HfN (Fm-3m): calculated and measured properties

### Lattice constant a
| source | value | notes |
|---|---|---|
| LDA | 4.446 Å | calculated |
| experiment | 4.51 Å | cubic, powder |